Compound & System & Functional & Remark & Binding energy (positive if bound) relative to interstitial H 5.4 Å into the amorphous SiO2 (Fermi level at the VBM of Si) [eV] & Binding energy (positive if bound) relative to interstitial H 5.4 Å into the amorphous SiO2 (Fermi level at mid-gap of Si) [eV] & Binding energy (positive if bound) relative to interstitial H 5.4 Å into the amorphous SiO2 (Fermi level at the CBM of Si) [eV] \\
\hline
Si dangling bond (backed by three O) with added H near the interface of SiO2 on Si(001) (model 3) & at a depth of 3.6 Å in amorphous SiO$_{2}$ from interface 2 & HSE06 & one site in one model; a lower structure may be missing; this method missed its lab check & 2.34 & 2.99 & 3.55 \\